Calculated properties

r2SCAN+rVV10 gives LiBiTiO$_4$ in P2/c, monoclinic a magnetic moment of 0.00 Bohr magnetons per atom.

DFT-r2SCAN predicts that cobalt mononitride (CoN) in P4$_2$/mnm, tetragonal has a magnetic moment of 0.00 Bohr magnetons per atom.